non-crystalline InGaZnO<sub>4</sub> formed by cooling at 3 kelvin per picosecond, Zn atom (bonded to 4 O; 1.72 Å from the defect) at an O vacancy (charge 0; the missing O was bonded to 1 In, 1 Ga and 2 Zn; nearest metals Zn at 1.4 Å, Zn at 1.7 Å, In at 2.3 Å, Ga at 2.7 Å and Ga at 3.1 Å) by HSE06 on r²SCAN geometries (remark: such values missed their lab check; a learned potential made the glass; includes a lasting rearrangement of the glass) → C_Q (e²qQ/h) of ⁶⁷Zn 16.0 MHz